When Pd3 Pt2 Y1 (space group R-3m) is calculated with r2SCAN+SOC, the DOS within ~0.4 eV of EF is 0.711 states/eV per atom.

We ran OFR2 on Ga1 Pt4 Sc5 (space group P4/mmm) and found that its DOS within ~0.4 eV of EF is 0.580 states/eV per atom.

We ran DFT-r2SCAN on neutral carbon in an interstitial position (C_i) in Fe13 Si3 (space group Pm-3m) (supercell of 32 atoms) and found that its DOS within ~0.4 eV of EF is 0.651 states/eV per atom, its electron spin polarization in an energy window around EF is -29.34 %, its net magnetic moment of the simulation cell (spin only) is 54.67 μB and its largest single-site spin moment (m_max) is 2.652 μB.

When Al1 Hf1 Rh1 (space group Pnma) is calculated with DFT-r2SCAN, the DOS within ~0.4 eV of EF is 0.464 states/eV per atom.

We ran optB88-vdW on substitutional zinc on the germanium site (Zn_Ge) in A15 Mo3Ge (space group Pm-3n) (1 out of 8) and found that its DOS within ~0.4 eV of EF is 0.509 states/eV per atom.

When Ta substituting for Hf in HfTiCu3 (space group P4/nmm) (1 in 8) is calculated with DFT-r2SCAN, the DOS within ~0.4 eV of EF is 0.445 states/eV per atom.

When Co1 Fe7 (space group P-6m2) is calculated with HISS (remark: doubtful: the cells may be in different spin or electronic states, so their differences needn't come from the stated change), the DOS within ~0.4 eV of EF is 0.650 states/eV per atom.

When Te4 Zr5 (space group I4/m) is calculated with DFT (LDA), the DOS within ~0.4 eV of EF is 0.688 states/eV per atom.

When Ca2 Pt1 Si1 (space group R3m) is calculated with DFT (LDA), the DOS within ~0.4 eV of EF is 0.661 states/eV per atom.

We ran WC on Ca1 Ge2 In2 (space group P-3m1) and found that its DOS within ~0.4 eV of EF is 0.153 states/eV per atom.

When substitutional tungsten on the niobium site (W_Nb) (next to 8 Mo and 6 Nb) in Mo5 Nb4 (space group P-3m1) (1 out of 16) is calculated with r2SCAN+SOC, the DOS within ~0.4 eV of EF is 0.529 states/eV per atom.

We ran DFT (LDA) on B4 Mo1 Re1 (space group Cm) and found that its DOS within ~0.4 eV of EF is 0.252 states/eV per atom.